Computed values

## strontium diiodide (SrI2) (Fm-3m), +3% biaxial strain in the (001) plane, other dimensions held
DFT (r2SCAN) results
mean NN distance: 3.553 angstrom
shortest I–neighbor distance in the first coordination shell: 3.553 angstrom
longest I–neighbour distance in the first coordination sphere: 3.553 angstrom

## ZrSi2O6 (C222), +1.5% shear strain between [001] and [100]
DFT (PBE) results
mean NN distance: 1.666 angstrom
shortest Si–neighbor distance in the first coordination shell: 1.626 angstrom
longest Si–neighbour distance in the first coordination sphere: 1.633 angstrom